{"formula": "amorphous phase of InGaZnO4 (3 K/ps quench)", "case": "In atom (bonded to 4 O; 3.42 Å from the defect) at interstitial H (charge -1; as H on metal; nearest metals Ga at 1.6 Å, Zn at 2.0 Å, Ga at 2.7 Å, Ga at 2.8 Å and Zn at 3.0 Å)", "xc": "r²SCAN", "remark": "such values missed their lab check, which had only other elements; a learned potential made the glass; usually not the lowest form at this charge", "¹¹⁵In quadrupolar coupling constant C_Q [MHz]": -262, "quadrupolar asymmetry": 0.84}
{"formula": "amorphous SiO2 with 4.1 OH groups/nm²", "case": "N atom (in a molecule with no bond to the surface; bonded to H and 2 Si; accepting an H bond from O, donating an H bond to O) of intact adsorbed SiMe3(NHSiMe3), surface concentration Γ = 0.69 nm⁻²", "xc": "HSE06 ΔSCF on r²SCAN+rVV10 geometries", "remark": "not checked against measurements; one small patch, and a learned potential made the glass; the surface is metastable, as it has a lower form", "core-level N 1s binding-energy shift (relative to N bonded to H and 2 Si in gaseous SiMe3(NHSiMe3)) [eV]": 0.15}